When the Ge<sub>Si</sub>–N<sub>O</sub> pair in α-quartz silica in P3<sub>2</sub>21 (charge +1, spin 1, about C1 symmetry, nucleus: O with 1 Si at 1.63 Å and 1 Ge at 1.71 Å, 2.7 Å from the atom with the most spin) is calculated with HSE06 hybrid DFT, the ¹⁷O HFC principal value A<sub>ii</sub> (lowest in magnitude) is -4.64 MHz, the intermediate-magnitude principal value of the ¹⁷O hyperfine tensor is -5.77 MHz, the ¹⁷O A-tensor eigenvalue of largest magnitude is -13.8 MHz and the core spin-polarisation contribution to A<sub>iso</sub>(¹⁷O) is 2.23 MHz. When the V<sub>Ga</sub> defect in InGaZnO<sub>4</sub> (IGZO) in P2/m (Ga and Zn ordered in rows, charge -2, spin 1/2, about Cs symmetry, nucleus: O with 2 Zn at 1.97 Å and 1 Ga at 2.15 Å, with the most spin) is calculated with HSE06 hybrid DFT (remark: this charge is never the stable one; a lower, rearranged state exists; the state is in doubt), the ¹⁷O HFC principal value A<sub>ii</sub> (lowest in magnitude) is 76.7 MHz, the intermediate-magnitude principal value of the ¹⁷O hyperfine tensor is 77.2 MHz, the ¹⁷O A-tensor eigenvalue of largest magnitude is -307 MHz and the core spin-polarisation contribution to A<sub>iso</sub>(¹⁷O) is 110 MHz. When the Co<sub>Hf</sub> defect in monoclinic hafnia (charge -1, spin 2, about C1 symmetry, nucleus: O with 1 Co at 1.92 Å and 2 Hf at 2.04 to 2.12 Å, 1.92 Å from the atom with the most spin) is calculated with HSE06 hybrid DFT, the ¹⁷O HFC principal value A<sub>ii</sub> (lowest in magnitude) is -12.7 MHz, the intermediate-magnitude principal value of the ¹⁷O hyperfine tensor is -17.0 MHz, the ¹⁷O A-tensor eigenvalue of largest magnitude is -28.6 MHz and the core spin-polarisation contribution to A<sub>iso</sub>(¹⁷O) is 6.40 MHz. When the Zn<sub>Al</sub> defect in α-aluminum oxide in R-3c (charge +1, spin 1, about C3 symmetry, nucleus: O with 4 Al at 1.87 to 1.99 Å, 2.63 Å from the atom with the most spin, mean of 3 alike) is calculated with HSE06 hybrid DFT, the ¹⁷O HFC principal value A<sub>ii</sub> (lowest in magnitude) is 1.53 MHz, the intermediate-magnitude principal value of the ¹⁷O hyperfine tensor is 1.59 MHz, the ¹⁷O A-tensor eigenvalue of largest magnitude is -12.8 MHz and the core spin-polarisation contribution to A<sub>iso</sub>(¹⁷O) is 3.95 MHz.